Simulation summary

Ca(BC₄N₄)₂·3H₂O [No. 2] | r²SCAN+rVV10 | convex hull distance ΔE_hull 431 meV/atom | cohesive energy of the solid 5.25 eV/atom | crystal density 1.42 g/cm^3